Computed values

- monoclinic In4TeS3 (Pm): PET-MAD-S 1.6 (machine-learned potential) average volume per atom 26.9 A^3/atom
- monoclinic Pb5SeTe4 (C2/m): revPBE0 average volume per atom 34.2 A^3/atom
- monoclinic KRbAuBr3Cl (Pm): r²SCAN+rVV10 average volume per atom 33.1 A^3/atom
- monoclinic Sc2TlO4F (C2/m): SevenNet-0 (machine-learned potential) average volume per atom 11.8 A^3/atom